La2LuScO6 (space group P-6m2, No. 187), (11-20) facet, 5.6 Å film | DFT-PBEsol | VBM depth below vacuum: 4.30 eV
W4Mo4Cr (space group Fmmm, No. 69), (010) facet, 9.3 Å film | vdW-DF-C09 | electron work function: 4.01 eV
TaTi2O6 (space group P42/mnm), (001) surface, 4.5 Å film | DFT-HSE06 | electron affinity (EA): 2.83 eV
Sr4RuGaO8 (space group Cmmm, No. 65), neutral vacant O site (Va_{O}) (next to 1 Ru), 28-atom cell | HSE12s (remark: not the ground state; doubtful) | calculated widest gap in the density of states around EF: 1.470 eV
BaPb3 (space group R-3m) | DFT-HSE06 (remark: doubtful: it includes the strain energy of another functional's geometry) | ΔEf: -0.44 eV atom⁻¹; vs experiment: formation enthalpy -42 kcal/mol (298 K)
In8Te2Se3S3 (space group Pm, No. 6), Ge substitutional on In (Ge_{In}) (site 3 of 8), 1 in 16 | SOGGA11 (remark: doubtful: the moment doesn't fit the electron count, so bands are partly filled on this k-mesh) | total magnetic moment per cell: 0.537 μ_B | highest spin magnetic moment among all atomic sites: 0.080 μ_B
LaCoAl (space group C2/m, No. 12), (010) facet, 4.4 Å film | WC (remark: doubtful: it includes the strain energy of another functional's geometry) | surface energy per unit area: 1.47 J m-2
Ti3Mo2Co (space group P4/mmm), neutral Mo vacancy, 24-atom cell | DFT-PBEsol | DOS within ~0.4 eV of EF: 1.081 states/eV per atom | electron spin polarization in an energy window around EF: -0.63 % | total magnetic moment per cell: 0.817 μ_B | highest spin magnetic moment among all atomic sites: 0.381 μ_B
Sc6AlGaO (space group F-43m, No. 216) | DFT-PBEsol | DOS within ~0.4 eV of EF: 0.959 states/eV per atom | Hill shear modulus: 51.39 GPa | modulus of elasticity (Hill average): 128.4 GPa | highest Γ-point phonon frequency of the simulation cell: 464.9 cm⁻¹ | excess enthalpy over a mechanical mixture of Fm-3m Sc6Ga2O and Fm-3m Sc6Al2O: 0.984 meV atom⁻¹ | Voigt-Reuss-Hill Poisson ratio ν_VRH: 0.250
Sr2YSbO6 (space group R-3, No. 148), (11-20) facet, 5.9 Å film | DFT-PBEsol | surface energy per unit area: 1.15 J m-2
TbH2O2Cl (space group P21/m, No. 11) | MACE-MPA-0 (machine-learned potential) (remark: not the ground state) | ΔEf: -2.27 eV atom⁻¹
TiHf5C5N (space group P2/m, No. 10), neutral H interstitial (H_{i}), 24-atom cell, from the pure elements | DFT-PBEsol | formation energy: 0.96 eV